Calculated properties

Task: estimate the r2SCAN result for LiCa3YMg3SeS7 (Cm).
Answer: clamped-ion permittivity ε∞ computed with the r2SCAN functional 5.01

Q: What does r2SCAN give for Ce6MgN8 (Fm-3m)?
A: The bulk elastic modulus is 152 GPa.

Task: estimate the the study of a defect (r²SCAN, against HSE06's band edges) result for Cu in an interstitial position (Cu_i) in X2-scandium oxyorthosilicate.
Answer: defect formation energy at mid-gap under the most favorable growth conditions 2.00 eV and E_f(Cu_i) at EF = E_VBM + Eg/2 with μ_Cu at its elemental value 2.00 eV

Q: What does r2SCAN give for Cr8MnNi3 (C2/m)?
A: The shear modulus μ is 92 GPa and the elastic modulus is 222 GPa.